First-principles data

crystal	case	method	remark	E_seg, energy with the dopants at the segregated site minus that with them at the film center [eV per Sm]
free-standing (101) slab of tetragonal (P42/nmc) ZrO2 with 6 cation layers	3.6 × 3.6 × 5.2 Å cell setting, bare surfaces, 2 Zr replaced by Sm in the 2nd cation layer and 1 O removed from the slab per 45 Å² cell	r2SCAN on r2SCAN+rVV10 geometries	the same calculation in r2SCAN+rVV10 missed its lab check; the doped film is only metastable with the dopants in the middle	-0.431